Simulation summary

[HISS] oxygen vacancy (V_O) close to the interface between amorphous HfO2 and amorphous InGaZn4O7, site in the amorphous HfO2 film, 4.3 Å off interface 1, CN = 3 (Hf) (remark: one site in one model; shallow levels aren't counted; a lower structure may be missing): stable charge across the gap of amorphous InGaZn4O7 = 2 e